DFT results

r2SCAN+rVV10 predicts that Pb(111) on LaAlO3(11−20) (rhombohedral perovskite structure) (remark: this method failed a lab check: a work of adhesion's change between two substrates) has a work of separation of 0.490 J/m², a work of adhesion (at most twice the metal's surface energy) of 0.494 J/m² and a contact angle of 86.5 degrees. r2SCAN+rVV10 predicts that the Cu3Au (111)–ZrO2 (001) (tetragonal zirconia structure) interface (remark: this method failed a lab check: a work of adhesion's change between two substrates) has a work of separation of 0.700 J/m², a work of adhesion (at most twice the metal's surface energy) of 0.704 J/m² and a contact angle of 125 degrees. r2SCAN+rVV10 predicts that TiO2 (110) (P4_2/mnm) covered by NaI (110), lattice match 2 has a work of separation of 0.694 J/m², a shortest distance across of 2.20 Å and an interface dipole of -0.730 eV. r2SCAN+rVV10 predicts that WSi2 (001) covered by Li (110) has a work of separation of 2.31 J/m², a shortest distance across of 2.44 Å and a contact potential of -1.35 eV. r2SCAN+rVV10 gives P4/mmm TlAlF4(001) on P21/c TaON(100) a work of separation of 0.372 J/m², a shortest distance across of 2.80 Å and an interface dipole of -0.820 eV. r2SCAN+rVV10 gives monoclinic BiVO4 (010) covered by Na2HgO2 (001) a work of separation of 0.425 J/m², a shortest distance across of 2.52 Å and an interface dipole of -1.74 eV. r2SCAN+rVV10 predicts that GaAs (110) covered by TlBr (110) has a work of separation of 0.549 J/m², a shortest distance across of 2.63 Å and an interface dipole of -0.917 eV. r2SCAN+rVV10 gives Pnnm NiSb2(010) on R-3m Sb2Te3(0001) (remark: this method failed a lab check: work of separation) a work of separation of 0.394 J/m².